DFT results

zinc-blende aluminum arsenide [F-43m, no. 216], vacancy–H defect pair (V(Al)–H(i)), charge-state-specific ground-state geometry
functional: r2SCAN
remark: not checked against measurements
lowest principal value of the elastic dipole (positive if it expands the crystal) (charge -1, Fermi level at the valence band top): -4.5 eV
middle principal value of the elastic dipole (positive if it expands the crystal) (charge -1, Fermi level at the valence band top): -0.9 eV
highest principal value of the elastic dipole (positive if it expands the crystal) (charge -1, Fermi level at the valence band top): 0.8 eV

monoclinic hafnium oxide, Y–Cu defect pair (Y(Hf)–Cu(i)), charge-state-specific ground-state geometry
functional: DD-r2SCAN
remark: not checked against measurements
lowest principal value of the elastic dipole (positive if it expands the crystal) (charge +2, Fermi level at the valence band top): 11.6 eV
middle principal value of the elastic dipole (positive if it expands the crystal) (charge +2, Fermi level at the valence band top): 17.1 eV
highest principal value of the elastic dipole (positive if it expands the crystal) (charge +2, Fermi level at the valence band top): 24.5 eV

theta-alumina, N–vacancy defect pair (NO–VO), lowest-energy state along the hop path
functional: PBEsol
remark: a rival form or path lies close; not checked against measurements
lowest principal value of the elastic dipole (positive if it expands the crystal) (charge -1, Fermi level at the valence band top): -1.8 eV
middle principal value of the elastic dipole (positive if it expands the crystal) (charge -1, Fermi level at the valence band top): 1.3 eV
highest principal value of the elastic dipole (positive if it expands the crystal) (charge -1, Fermi level at the valence band top): 4.8 eV

CuAu-I ordered InGaAs2 [P-4m2], Ir on Ga's site, an ordered alloy, in its lowest form at each charge
functional: r2SCAN
remark: the spin is unsure; not checked against measurements
lowest principal value of the elastic dipole (positive if it expands the crystal) (charge 0): -4.3 eV
middle principal value of the elastic dipole (positive if it expands the crystal) (charge 0): 0.3 eV
highest principal value of the elastic dipole (positive if it expands the crystal) (charge 0): 0.3 eV

ZB gallium arsenide, Si–Si defect pair (SiAs–SiGa), charge-state-specific ground-state geometry
functional: DD-r2SCAN
lowest principal value of the elastic dipole (positive if it expands the crystal) (charge 0): -2.4 eV
middle principal value of the elastic dipole (positive if it expands the crystal) (charge 0): -2.1 eV
highest principal value of the elastic dipole (positive if it expands the crystal) (charge 0): -2.1 eV

2H-aluminum nitride, Be–Ti defect pair (BeAl–TiAl), charge-state-specific ground-state geometry
functional: HSE06
remark: not checked against measurements
lowest principal value of the elastic dipole (positive if it expands the crystal) (charge -1, Fermi level at the valence band top): -9.1 eV
middle principal value of the elastic dipole (positive if it expands the crystal) (charge -1, Fermi level at the valence band top): 5.5 eV
highest principal value of the elastic dipole (positive if it expands the crystal) (charge -1, Fermi level at the valence band top): 7.2 eV

hexagonal gallium nitride, F–Mn defect pair (FN–MnGa), charge-state-specific ground-state geometry
functional: HSE06
remark: not checked against measurements
lowest principal value of the elastic dipole (positive if it expands the crystal) (charge +2, Fermi level at the valence band top): 0.9 eV
middle principal value of the elastic dipole (positive if it expands the crystal) (charge +2, Fermi level at the valence band top): 12.4 eV
highest principal value of the elastic dipole (positive if it expands the crystal) (charge +2, Fermi level at the valence band top): 15.1 eV

C-type yttrium oxide, Fe at the Y position (FeY), charge-state-specific ground-state geometry
functional: DD-r2SCAN
remark: the supercell may bias an open shell's anisotropy; not checked against measurements
lowest principal value of the elastic dipole (positive if it expands the crystal) (charge 0): -13.0 eV
middle principal value of the elastic dipole (positive if it expands the crystal) (charge 0): -13.0 eV
highest principal value of the elastic dipole (positive if it expands the crystal) (charge 0): -9.7 eV

HfSiO4 [I41/amd], B on Si's site next to P on Si's site, in its lowest form at each charge
functional: r2SCAN
remark: not checked against measurements
lowest principal value of the elastic dipole (positive if it expands the crystal) (charge 0): -20.0 eV
middle principal value of the elastic dipole (positive if it expands the crystal) (charge 0): -10.6 eV
highest principal value of the elastic dipole (positive if it expands the crystal) (charge 0): -10.3 eV

beta-silicon nitride, P–Ti defect pair (PSi–TiSi), charge-state-specific ground-state geometry
functional: HSE06
remark: the supercell may bias an open shell's anisotropy; not checked against measurements
lowest principal value of the elastic dipole (positive if it expands the crystal) (charge 0): 3.6 eV
middle principal value of the elastic dipole (positive if it expands the crystal) (charge 0): 9.4 eV
highest principal value of the elastic dipole (positive if it expands the crystal) (charge 0): 15.9 eV

cubic indium oxide, Al–Mo defect pair (AlIn–MoIn), charge-state-specific ground-state geometry
functional: r2SCAN
remark: the supercell may bias an open shell's anisotropy; not checked against measurements
lowest principal value of the elastic dipole (positive if it expands the crystal) (charge +2, Fermi level at the valence band top): -15.9 eV
middle principal value of the elastic dipole (positive if it expands the crystal) (charge +2, Fermi level at the valence band top): -11.6 eV
highest principal value of the elastic dipole (positive if it expands the crystal) (charge +2, Fermi level at the valence band top): -9.7 eV

4H-silicon carbide, P–S defect pair (PSi–SC), charge-state-specific ground-state geometry
functional: DD-r2SCAN
remark: the pair may not be bound; not checked against measurements
lowest principal value of the elastic dipole (positive if it expands the crystal) (charge +2, Fermi level at the valence band top): 5.3 eV
middle principal value of the elastic dipole (positive if it expands the crystal) (charge +2, Fermi level at the valence band top): 14.1 eV
highest principal value of the elastic dipole (positive if it expands the crystal) (charge +2, Fermi level at the valence band top): 19.5 eV